Calculated properties

## Fe<sub>3</sub>(O<sub>2</sub>)<sub>4</sub>(PO<sub>4</sub>)<sub>2</sub> (space group #12)
r²SCAN+U results
remark: may be too low, without LO-TO splitting
maximum phonon wavenumber: 1361 cm⁻¹

## laurionite-type Sr(OH)I
r2SCAN results
maximum phonon wavenumber: 3773 cm⁻¹
highest zone-centre LO frequency: 3773 cm⁻¹
first moment of the normalized phonon density of states: 521 cm⁻¹
Debye temperature from the first moment of the phonon density of states: 1000 K
largest phonon DOS gap: 3153 cm⁻¹
energy of zero-point lattice vibrations: 96.9 meV/atom

## Mn<sub>2</sub>HfTe<sub>4</sub> (space group #12)
r²SCAN+rVV10 results
remark: may be too low, without LO-TO splitting
maximum phonon wavenumber: 196 cm⁻¹

## AgMg3(CO3)4 (space group C2)
r2SCAN results
remark: may be too low, without LO-TO splitting
maximum phonon wavenumber: 1612 cm⁻¹